First-principles data

Formula  Case  Method  Remark  Result
an SnS-type monolayer of SnGeSSe (Ge and Se above, Sn and S below)  relaxed from a polar start  r2SCAN+rVV10  not checked against measurements  lattice constant along the armchair direction 4.495 angstrom; lattice constant along the zigzag direction 3.870 angstrom; thickness between the outermost atomic planes 2.75 angstrom; in-plane polar displacement of the cations along the armchair (AC) direction 0.508 angstrom; 2D polarization (in-plane) 422 pC/m; vacuum-to-vacuum electrostatic potential step (top minus bottom) -0.420 V
Sc(acac)3 adsorbed on Al/Sc-terminated Al3Sc(111) precovered with 6.9 H per nm²  2.03 nm² cell, acac: acetylacetonate  rev-vdW-DF2  this method missed its lab check on clean surfaces; the search may have missed a lower arrangement of the layer  ΔE_ads (negative for stable adsorption) -2.23 eV; change in E_ads with respect to the pristine surface (positive = less strongly bound) 0.69 eV
sinoite (Si2N2O)  complex formed by a N antisite on the O site and an O antisite on the N site (NO–ON), charge-state-specific ground-state geometry  HSE06 hybrid DFT  the supercell may bias an open shell's anisotropy; not checked against measurements  strain derivative of the defect formation energy, dE_f/dε, for biaxial tension in the (001) plane, q = +1, EF at the VBM -6 meV/%; dE^f/dε under [100] uniaxial tension, charge state +1, EF = EV -8 meV/%
uncovered (110) face of molybdenum  C atom (in CH3; bonded to 3 H, and to 3 Mo of the surface) of reacted ZnMe2 (split into CH3Zn (on Mo) and CH3 (on Mo)), adsorbed at a surface density of 0.89 × 10¹⁴ per cm²  PBEsol ΔSCF on r2SCAN+rVV10 geometries  its lab check passed, but had no case like this; other products may be lower  BE(C 1s) relative to the Fermi edge with single-line experimental calibration 284.29 eV
H-covered Si(111) with one adatom bound to each topmost Si  etch step (*Si)SiI3 + HI(g) → *SiH + SiI4(g) (HI breaking the last Si-Si back bond), 1.15 nm² surface cell  r2SCAN+rVV10  its k-points omit Γ, so the gap may be too wide  calculated energy gap Eg of the thin slab with its surface states prior to the reaction 1.43 eV; calculated thin-slab band gap including surface states after the reaction step and removal of any gaseous product 1.43 eV
an O vacancy holding one H in amorphous In-Sn oxide (In:Sn = 9:1)  -  DD-PBE0  a learned potential made the glass; not checked against measurements  site-to-site standard deviation of the H incorporation energy into the vacancy from H2 gas, per H, q = 0 (empty) and q = +1 (filled), EF at the CBM 0.30 eV; site-to-site standard deviation of the H incorporation energy into the vacancy from H2 gas, per H, q = +2 (empty) and q = +1 (filled), EF at the CBM 0.35 eV
amorphous In-Ga-Zn-O (In:Ga:Zn = 4:1:1)  nearest metal to an H on metal at an O vacancy holding two H (charge 0)  r2SCAN meta-GGA  such values missed their lab check, which had only other elements; a learned potential made the glass; some sites include a lasting rearrangement of the glass  site-averaged magnitude of C_Q for ¹¹⁵In (10 sites with In in that position) 225 MHz; unsigned quadrupolar coupling C_Q of the ¹¹⁵In nucleus, lowest value among 10 sites where the species is In 75 MHz; ¹¹⁵In nuclear quadrupole coupling constant C_Q (absolute value, maximum over 10 indium sites) 306 MHz; ¹¹⁵In NQCC (C_Q) magnitude scatter (1σ, N = 10 In sites) 65 MHz; ⟨abs(C_Q)⟩ of ¹¹⁵In over 4 sites bonded to 4 O and 1 H 260 MHz; ⟨abs(C_Q)⟩ of ¹¹⁵In over 5 sites bonded to 5 O and 1 H 195 MHz
SiCl2N(CH3)2(ads) → N(CH3)2(ads) + SiCl2(ads) on NiSi(010) (Ni–Si termination, axis order b < a < c)  -  harmonic transition-state theory on r2SCAN+rVV10//rev-vdW-DF2  the same calculation in rev-vdW-DF2 missed its lab check on barriers  log10(k1/s⁻¹), forward step, T = 200 °C 7.9; log10(k1/s⁻¹), forward step, T = 300 °C 8.8; log10(k1/s⁻¹), forward step, T = 400 °C 9.4; log10 of the site-normalized backward rate constant in s⁻¹ at unit coverages, 300 °C 4.2